{"compound": "CaNiPI", "space_group": "R3m", "system": "isolated sheet, layer count 3", "method": "DFT (PBE)", "density of states within about 0.2 eV of the Fermi level [states/eV per atom]": 0.798, "spin polarisation near the Fermi level [%]": 8.20, "largest spin moment on one atom [μB]": 0.313}
{"compound": "β-CsCrCl3", "method": "HSE06 hybrid DFT", "remark": "not the ground state", "net magnetic moment [μB/atom]": 0.8}
{"compound": "Hf2Ni2Al", "space_group": "P4/mbm", "method": "DFT (PBE)", "volume [Å³/atom]": 16}
{"compound": "TaNbC", "space_group": "P3m1", "method": "PET-OMat-S (machine-learned potential)", "volume [Å³/atom]": 14}